Simulation summary

formula; space group; case; functional; outer atoms move out from slab middle (O) [Å]
Cu2Ti3O8(110) surface; C2/m, no. 12; outermost layer O, subsurface O and Cu; r2SCAN; 0.11
calcium metaborate-I(101) surface; -; outermost layer a half layer of O, subsurface BO, O, BO, 2 Ca, BO, O, BO and 2 O; r2SCAN; -0.42